First-principles data

amorphous Si3N4 with 4.3 NH2 and 4.3 NH per nm², reaction [C2H3O2]* + Ru(dmbd)(CO)3 → [C2H3O2]Ru(dmbd)(CO)2* + CO (Ru(dmbd)(CO)3 = tricarbonyl(2,3-dimethylbutadiene)ruthenium) at a full inhibitor layer of acetic acid (bound by AcOH + NH2* → C2H3O2* + NH3; 4.3 per nm²), less one molecule per cell,, 1.16 nm² cell, gas at 10 Pa; transition-state theory on rev-vdW-DF2//r2SCAN+rVV10 (remark: not checked against measurements; an unconfirmed saddle; its edge-sharing tetrahedra may be unusually reactive; one patch of a glass that a learned potential made; the slab has a lower form; with estimated vibrations); log10 of the rate constant of the reaction from the adsorbed state in s⁻¹ (250 °C) -6.0
amorphous SiO₂ film surface with an areal OH density of 4.1/nm², reaction O-H* + Hf(NMe2)4 → O-Hf(NMe2)3* + HNMe2 (Hf(NMe2)4 = tetrakis(dimethylamido)hafnium) at a full inhibitor layer of acetic acid (bound by AcOH + OH* → C2H3O2* + H2O; 3.4 per nm²), 1.45 nm² periodic slab, gas held at 10 Pa; transition-state theory on ωB97M-V//r2SCAN+rVV10 (remark: not checked against measurements; from a constrained structure, not a true saddle; one patch of a glass that a learned potential made; the slab has a lower form; with estimated vibrations); log10 of the rate constant of the reaction from the adsorbed state in s⁻¹ (250 °C) 1.9